DFT results

Compound & Symmetry & System & Method & Remark & Highest zone-center phonon frequency [cm⁻¹] \\
\hline
Zr3V2Zn & P4/mmm & on the lattice of Zr3Ti2Zn & r2SCAN & without LO-TO splitting & 232 \\
ScB3N4 & Pm & - & HSE06 & without LO-TO splitting & 1224 \\